{"compound": "TiYN2", "space_group": "C2/m", "method": "vdW-DF3-opt1", "density of states within about 0.4 eV of the Fermi level [states/eV per atom]": 0.332}
{"compound": "CoW3", "space_group": "Pm-3n", "method": "DFT (PBEsol)", "density of states within about 0.4 eV of the Fermi level [states/eV per atom]": 1.117, "spin polarisation near the Fermi level [%]": -11.08, "highest zone-centre vibration of the computed cell [cm⁻¹]": 282.5, "largest spin moment on one atom [μB]": 0.822}
{"compound": "GaFeCo2", "space_group": "P4/mmm", "method": "r2SCAN+SOC", "density of states within about 0.4 eV of the Fermi level [states/eV per atom]": 0.537, "largest spin moment on one atom [μB]": 2.950, "largest orbital moment on one atom, in size [μB]": 0.042}
{"compound": "Sn2Si3Se6", "space_group": "C2", "method": "DFT (r2SCAN)", "density of states within about 0.4 eV of the Fermi level [states/eV per atom]": 0.284}
{"compound": "Ga3ZnPt4Ge4", "space_group": "P-43m", "method": "optB86b-vdW", "density of states within about 0.4 eV of the Fermi level [states/eV per atom]": 0.324}
{"compound": "Pd3Sn4", "space_group": "C2/m", "method": "AM05", "density of states within about 0.4 eV of the Fermi level [states/eV per atom]": 0.382}
{"compound": "RhMnFe2La2Si4", "space_group": "C222", "method": "DFT (PBEsol)", "density of states within about 0.4 eV of the Fermi level [states/eV per atom]": 0.736, "spin polarisation near the Fermi level [%]": -10.97, "highest zone-centre vibration of the computed cell [cm⁻¹]": 425.9, "largest spin moment on one atom [μB]": 0.751, "energy of mixing from LaFeRhSi2 and LaFeMnSi2 in the I-4m2 structure [meV/atom]": 1.534}
{"compound": "Sn3Ni4Cu2Sb3", "space_group": "R32", "method": "DFT (PBEsol)", "density of states within about 0.4 eV of the Fermi level [states/eV per atom]": 0.432, "shear modulus (Hill average) [GPa]": 56.32, "Young's modulus (Hill average) [GPa]": 145.7, "highest zone-centre vibration of the computed cell [cm⁻¹]": 258.3, "energy of mixing from Ni2SnSb and Cu2SnSb in the P-6m2 structure [meV/atom]": -0.710, "Poisson's ratio (Hill average)": 0.294}
{"compound": "VScSi", "space_group": "P4/nmm", "method": "DFT (r2SCAN)", "density of states within about 0.4 eV of the Fermi level [states/eV per atom]": 0.627, "spin polarisation near the Fermi level [%]": 9.11, "highest zone-centre vibration of the computed cell [cm⁻¹]": 377.4, "largest spin moment on one atom [μB]": 0.262}
{"compound": "Ca2VO4", "space_group": "Fd-3m", "method": "DFT (PBEsol)", "density of states within about 0.4 eV of the Fermi level [states/eV per atom]": 0.428, "spin polarisation near the Fermi level [%]": 95.29, "largest spin moment on one atom [μB]": 0.762}
{"compound": "ZnRuTi2", "space_group": "P4/mmm", "method": "rMS-RPBEl", "density of states within about 0.4 eV of the Fermi level [states/eV per atom]": 0.518}
{"compound": "Ga3Mg6Si2Ge", "space_group": "C2", "method": "DFT (LDA)", "density of states within about 0.4 eV of the Fermi level [states/eV per atom]": 0.216, "energy of mixing from Mg2GaSi and Mg2GaGe in the Amm2 structure [meV/atom]": 0.005}
{"compound": "LaLuCo2Si2", "space_group": "Imma", "method": "DFT (r2SCAN)", "remark": "doubtful: two programs disagree under PBEsol", "density of states within about 0.4 eV of the Fermi level [states/eV per atom]": 0.468}
{"compound": "Ti2TaC3", "space_group": "P-6m2", "method": "DFT (PBEsol)", "density of states within about 0.4 eV of the Fermi level [states/eV per atom]": 0.512}
{"compound": "In3ZrHf2Mg6", "space_group": "C2/m", "system": "at 4 GPa", "method": "SCAN+rVV10", "density of states within about 0.4 eV of the Fermi level [states/eV per atom]": 0.414}
{"compound": "Ni4Nb4SiGe3", "space_group": "I4mm", "method": "DFT (PBEsol)", "density of states within about 0.4 eV of the Fermi level [states/eV per atom]": 0.716}
{"compound": "ZnZr2", "space_group": "C2/m", "system": "on the lattice of Zr2Au", "method": "hybrid DFT (HSE06)", "remark": "doubtful", "density of states within about 0.4 eV of the Fermi level [states/eV per atom]": 0.674}
{"compound": "Ti2W4CN5", "space_group": "P3m1", "method": "DFT (PBEsol)", "density of states within about 0.4 eV of the Fermi level [states/eV per atom]": 0.425}
{"compound": "TiTaN2", "space_group": "P321", "system": "on the lattice of TaMoN2", "method": "DFT (PBEsol)", "density of states within about 0.4 eV of the Fermi level [states/eV per atom]": 0.413}
{"compound": "Cu2CdO3", "space_group": "Pmmn", "method": "BEEF-vdW", "density of states within about 0.4 eV of the Fermi level [states/eV per atom]": 0.326}
{"compound": "zincblende BiGa", "method": "MS2", "density of states within about 0.4 eV of the Fermi level [states/eV per atom]": 0.119}
{"compound": "In2Ni4Ir2BC", "space_group": "I4/mmm", "method": "hybrid DFT (HSE06)", "density of states within about 0.4 eV of the Fermi level [states/eV per atom]": 0.347, "highest zone-centre vibration of the computed cell [cm⁻¹]": 885.4, "energy of mixing from IrNi2InB and IrNi2InC in the P4/mmm structure [meV/atom]": 6.018}
{"compound": "PtPdCo4", "space_group": "F-43m", "method": "DFT (PBEsol)", "density of states within about 0.4 eV of the Fermi level [states/eV per atom]": 1.333, "spin polarisation near the Fermi level [%]": -78.51, "shear modulus (Hill average) [GPa]": 83.09, "Young's modulus (Hill average) [GPa]": 222.5, "elastic constant C11 [GPa]": 318.4, "elastic constant C12 [GPa]": 185.4}
{"compound": "Pt4HfSe9Te", "space_group": "P3m1", "system": "+2.4% biaxial strain in the (0001) plane", "method": "r2SCAN+D3(BJ)", "density of states within about 0.4 eV of the Fermi level [states/eV per atom]": 0.250, "energy relative to the unstrained cell [meV/atom]": 12.70, "mean in-plane stress, positive in tension [GPa]": 3.734}
{"compound": "Al2Ti3La3C2", "space_group": "Fmmm", "method": "OFR2", "density of states within about 0.4 eV of the Fermi level [states/eV per atom]": 0.880}
{"compound": "MoHfGe", "space_group": "Pnma", "system": "+4.5% biaxial strain in the (100) plane, other dimensions held", "method": "HISS", "density of states within about 0.4 eV of the Fermi level [states/eV per atom]": 0.301, "energy relative to the unstrained cell [meV/atom]": 85.13, "mean in-plane stress, positive in tension [GPa]": 16.21}
{"compound": "ZnPtIrTa", "space_group": "I-4m2", "method": "HSEsol", "density of states within about 0.4 eV of the Fermi level [states/eV per atom]": 0.129}
{"compound": "Sr2PdAl3", "space_group": "P-6m2", "method": "hybrid DFT (HSE06)", "density of states within about 0.4 eV of the Fermi level [states/eV per atom]": 0.534, "shear modulus (Hill average) [GPa]": 18.23, "Young's modulus (Hill average) [GPa]": 47.98, "elastic constant C11 [GPa]": 85.13, "elastic constant C12 [GPa]": 44.52, "elastic constant C13 [GPa]": 37.01}
{"compound": "Ga4Sc3HfSb4", "space_group": "I4mm", "method": "OFR2", "density of states within about 0.4 eV of the Fermi level [states/eV per atom]": 0.432}
{"compound": "Au4Pt5", "space_group": "I4/mmm", "method": "WC", "density of states within about 0.4 eV of the Fermi level [states/eV per atom]": 0.942}
{"compound": "Mg5ScPd3Zn3", "space_group": "Imm2", "method": "DFT (PBEsol)", "density of states within about 0.4 eV of the Fermi level [states/eV per atom]": 0.400}
{"compound": "Mn2Au3Cu", "space_group": "P4/mmm", "method": "WC", "density of states within about 0.4 eV of the Fermi level [states/eV per atom]": 0.500, "largest spin moment on one atom [μB]": 3.920}